Compound & Space group & Functional & Total magnetic moment per atom [Bohr magnetons per atom] & experimental value \\
\hline
dhcp Co & P63/mmc & r2SCAN meta-GGA & 1.8 & Co (close-packed cubic, Fm-3m): saturation moment per atom 1.7 μB \\
LaCePd6 intermetallic & P4/mmm & r2SCAN meta-GGA & 0.0 & - \\
Nb3VMn8 intermetallic & P1 & r2SCAN meta-GGA & 0.0 & - \\
Ba2CrTiO6 (barium chromium titanium oxide) & I4/mmm & r2SCAN+U & 0.0 & - \\
La18Co28In3 intermetallic & I4/mmm & r2SCAN meta-GGA & 0.7 & - \\
Ni9Ge2Si & P4/mmm & r2SCAN meta-GGA & 0.0 & - \\
La2NiBi & Pnma & r2SCAN+rVV10 & 0.0 & - \\
La8ZnBi5 intermetallic & I-4 & r2SCAN+rVV10 & 0.1 & - \\